First-principles data

Calculations on Ta2Rh2Cu2Ni3Pt3 (space group #160) (superlattice, 2/2 stacking) with PBEsol yield a N(E) within ~0.4 eV of EF of 0.946 states/eV per atom.